1. Al₂GaBSb₄ (P3m1), Ge_Al (site 1 of 2), 1 out of 8: GGA-PBEsol density of states within about 0.4 eV of the Fermi energy 0.137 states/eV per atom
2. L12 Pt3Fe (Pm-3m): DFT-LDA (remark: doubtful) density of states within about 0.4 eV of the Fermi energy 1.106 states/eV per atom, spin polarization near EF -35.03 %
3. In₃YN₄ (Pm3̄m): WC density of states within about 0.4 eV of the Fermi energy 0.049 states/eV per atom
4. ordered Ta₀.₅Nb₀.₅C (P6̄), Pb_Ta (3-fold site), doped with 16.7% lead: LAK density of states within about 0.4 eV of the Fermi energy 0.335 states/eV per atom
5. AlGaNAs (P3m1): PBE+D3(BJ) density of states within about 0.4 eV of the Fermi energy 0.142 states/eV per atom
6. Al₅InAs₆ (P3̄m1), Fᵢ⁰, periodic cell with 36 atoms: RPBE density of states within about 0.4 eV of the Fermi energy 0.213 states/eV per atom
7. NbWO₄ (P6̄m2), Va_O⁰ (next to 3 W), periodic cell with 24 atoms: PBE+D3(BJ) (remark: doubtful) density of states within about 0.4 eV of the Fermi energy 0.346 states/eV per atom
8. InGa₂P₂Bi (P3m1), Gaᵢ⁰, periodic cell with 24 atoms: GGA-PBEsol density of states within about 0.4 eV of the Fermi energy 0.174 states/eV per atom